HSE06 (relaxed in HSE06) + transition-state theory with r2SCAN prefactors run on H_i in a-InGaZnO4, avg. over sites (remark: a learned potential made the glass; not checked against measurements; only 18 of 64 sites gave a value; in r2SCAN it would probably ionise first at some sites; a larger cell would probably lower r2SCAN's barrier at most sites) finished: log10 of the lowest-barrier hop's rate per second (charge -1, from H on metal to a hydroxyl, at 100 °C) = -2.5, log10 of the lowest-barrier hop's rate per second (charge -1, from H on metal to a hydroxyl, at 250 °C) = 2.0, log10 of the lowest-barrier hop's rate per second (charge -1, from H on metal to a hydroxyl, at 400 °C) = 4.6